Simulation summary

formula  symmetry  case  method  coherence fraction κC/κL at 600 K (MLIP, BTE) [%]  fraction of the scattering of heat-carrying phonons arising from four-phonon (4ph) processes at 600 K in a Boltzmann transport calculation with a machine learning interatomic potential (MLIP) [%]  phonon mean free path at 50% cumulative lattice thermal conductivity at 600 K (BTE, machine-learning potential) [nm]  a-axis lattice thermal conductivity at 600 K (BTE, machine-learned potential) [W/(m K)]  MLIP-BTE κl ∥ b at 600 K [W/(m K)]  c-axis lattice thermal conductivity at 600 K from the Boltzmann transport equation with a machine-learned potential [W/(m K)]
cubic ZnGa2O4 (zinc gallate)  Fd-3m, No. 227  temperature: 600  Boltzmann equation in PET-OMat, on a structure that the potential relaxed and DFT didn't  8.59  9.5  43.8  8.27  8.27  8.27